{"formula": "amorphous SiO2 with 1.4 free OH per nm²", "case": "ligand transfer O* + SOF2 → O-SOF* + F*, which hands F to a top Si atom (originally bonded to 4 O), surface area of 1.45 nm² per cell", "xc": "RPBE//r2SCAN+rVV10", "remark": "not checked against measurements; one patch of a glass that a learned potential made; the site is in a strained three-membered ring; the surface is metastable, as it has a lower form", "adsorption energy before reaction (negative if bound) [eV]": 0.17, "reaction energy (from the separated reactants to the product) [eV]": -1.04}